LaMo5 in P4/mmm / PET-OMat-S (machine-learned potential) / atomic volume 18 A^3/atom
AuBiS2 in R-3m, -0.75% biaxial strain in the (0001) plane / GLLB-SC / calculated Eg^dir 2.829 eV
yttrium oxyiodide in Pmmn / r2SCAN+D3(BJ) (remark: without LO-TO splitting) / maximum zone-center phonon frequency (no LO-TO splitting) 506 cm⁻¹
Al3BN2P2 in P3m1 / r2SCAN+SOC / near-Fermi-level density of states (DOS, window half-width ≈ 0.2 eV) 0.035 states/eV per atom
BeSnPAs in I2_12_12_1 / HSE03 / Debye temperature (elastic) 396.8 K
ZrTi3C2 in Pm / DFT-PBEsol / near-Fermi-level density of states (DOS, window half-width ≈ 0.2 eV) 0.575 states/eV per atom / isotropically averaged Drude plasma energy 3.219 eV / ρ0λ averaged over transport directions 15.05 10⁻¹⁶ Ω m²
Pb3Si5 in I-42m, on the lattice of Sn3Si5 / DFT-PBEsol / softest optical mode frequency at q = 0 (negative if unstable) 35.22 cm⁻¹
Mg4Cu4As3P in I4mm / DFT-r2SCAN / calculated band gap Eg 0.2 eV
SrIn2H2 in P-3m1 / DFT-r2SCAN / near-Fermi-level density of states (DOS, window half-width ≈ 0.2 eV) 0.045 states/eV per atom
BaSrCoNiO6 in F-43m / DFT-r2SCAN (remark: doubtful) / elastic stiffness c11 81.31 GPa / elastic stiffness c12 188.6 GPa / elastic stiffness c44 106.8 GPa
Sm3YO4Br4 in I4mm / DFT-PBEsol / ΔHf -2.8 eV/atom
dititanium carbide in P-3m1 / DFT-r2SCAN / atomic volume 13 A^3/atom